Calculated properties

* fluorite-type BaCl2, potassium incorporated on the barium sublattice (K_Ba), 12.5% K: rVV10 (remark: doubtful) total spin magnetic moment of the cell 0.329 Bohr magnetons, largest on-site spin moment 0.022 Bohr magnetons
* hexagonal Y2SSe2(11-20) [No. 187], 8.8 Å film: HSE06@PBE ionisation energy 4.63 eV